Calculated properties

| Compound | Symmetry | Theory | Remark | Debye temperature (elastic) [K] |
|---|---|---|---|---|
| V2Pd3Au3 | Fmmm | SevenNet-0 (machine-learned potential) | - | 238.3 |
| Ca2Cu2Si (calcium copper silicide) | No. 15 | DFT-PBEsol | - | 347.5 |
| Ag2Cr2TiSe6 (silver chromium titanium selenide) | No. 162 | DFT-PBEsol | - | 214.9 |
| BaSrW2O8 (barium strontium tungsten oxide) | No. 82 | WC | - | 281.6 |
| alpha-Li2IrO3 | C2/m | DFT-PBEsol | - | 444.3 |
| Mg2GeSiAs4 | No. 82 | DFT-PBEsol | - | 298.2 |
| YZrP2 (yttrium zirconium phosphide) | No. 166 | DFT-PBEsol | - | 464.4 |
| BaScAuSe3 (barium scandium gold selenide) | No. 11 | PET-MAD-S 1.6 (machine-learned potential) | - | 218.8 |
| CsRb2Au3Sb2 (cesium rubidium gold antimonide) | No. 166 | DFT-PBEsol | - | 118.3 |
| intermetallic Sc8Ni6InSn | No. 10 | MACE-MPA-0 (machine-learned potential) | - | 279.2 |
| CdHg3S2Se2 | No. 38 | DFT-PBEsol | - | 159.8 |
| Hf3ZrO2 (hafnium zirconium oxide) | No. 12 | MACE-MPA-0 (machine-learned potential) | - | 357.6 |
| HfAu | Pmma | DFT-PBEsol | - | 166.4 |
| Zr4Ta2Si5 | C2/m | MACE-MPA-0 (machine-learned potential) | - | 353.5 |
| intermetallic Fe6Co6NiPt | No. 38 | EAM (force field) | - | 314.5 |
| intermetallic V5Pd7 | No. 12 | DFT-PBEsol | - | 417.6 |
| Fr4K2I3Cl3 | No. 164 | PET-MAD-S 1.6 (machine-learned potential) | - | 105.5 |
| intermetallic Y2RhPd | No. 139 | DFT-PBEsol | - | 267.4 |
| intermetallic VNi5 | No. 12 | DFT-PBEsol | - | 519.1 |
| Cd5ZnS4Te2 | No. 25 | Stillinger-Weber (force field) | - | 275.4 |
| BaSrH2Br4 | No. 6 | DFT-r2SCAN | - | 170.8 |
| intermetallic MgYPd | No. 62 | DFT-PBEsol | - | 255.8 |
| In3GaAl3N7 (indium gallium aluminum nitride) | No. 8 | PET-MAD-S 1.6 (machine-learned potential) | - | 567.3 |
| intermetallic FeNi4Al3 | No. 65 | EAM (force field) | not the ground state | 384.0 |
| Fr2Ag4Cu2Te3S | No. 8 | PET-MAD-S 1.6 (machine-learned potential) | doubtful: it relaxed to a cell whose proportions differ from the given one's by over 8% | 88.08 |
| Ti2V3Al | Amm2 | DFT-r2SCAN | - | 453.4 |
| Ta2Nb2As3P5 | P1 | DFT-r2SCAN | - | 488.9 |
| TaNbO5 (tantalum niobium oxide) | No. 8 | PET-OMat-S (machine-learned potential) | - | 285.6 |
| Ti2CSn | No. 12 | DFT-HSE06 | - | 445.6 |
| intermetallic LaNiPt3Ga6 | No. 187 | SevenNet-0 (machine-learned potential) | - | 185.4 |
| RbAuS2 (rubidium gold sulfide) | No. 63 | DFT-PBEsol | - | 134.4 |
| SrPd2As2P2 | No. 71 | DFT-HSE06 | - | 273.5 |